DFT results

the gas-phase dissociation MnI(CO)⁺ → MnI⁺ + CO by ωB97M-V//ωB97X-D3(BJ) (remark: not checked against measurements) -> dissociation energy at 0 K 1.09 eV